[LAK on r2SCAN geometries] InGaZnO4 (amorphous, quench rate = 3 K/ps), O atom (neighbours Ga at 1.87 Å (which has 5 O), Zn at 1.91 Å (4 O), In at 2.05 Å (5 O); 2.52 Å from the defect) at interstitial H (charge 0; as H on metal; nearest metals Zn at 1.8 Å, Ga at 2.7 Å, Zn at 2.8 Å, Ga at 3.1 Å and Ga at 3.2 Å) (remark: a learned potential made the glass; this form is never the stable one in HSE06): ¹⁷O isotropic hyperfine coupling constant = -29.3 MHz, principal ¹⁷O hyperfine coupling constant of smallest magnitude = -18.6 MHz, intermediate-magnitude principal value of the ¹⁷O hyperfine tensor = -19.2 MHz, oxygen-17 principal hyperfine parameter A of largest magnitude = -50.2 MHz